DFT results

Q: What does DFT-PBEsol give for CuAuAg₃ [C2/c] (remark: doubtful: the cell and its end members may not have kept one structure)?
A: The Au₂Ag₃–Cu₂Ag₃ mixing energy (Immm endmembers as reference) is -2.043 meV per atom.

Task: estimate the MACE-MPA-0 (machine-learned potential) result for Cu3AuAg6 [C2] (remark: doubtful: the cell and its end members may not have kept one structure).
Answer: Au₂Ag₃–Cu₂Ag₃ mixing energy (Immm endmembers as reference) 5.464 meV per atom

Q: What does GAM give for CuAu₃Ag₆ [C2] (remark: doubtful: it includes the strain energy of another functional's geometry)?
A: The Au₂Ag₃–Cu₂Ag₃ mixing energy (Immm endmembers as reference) is 1.780 meV per atom.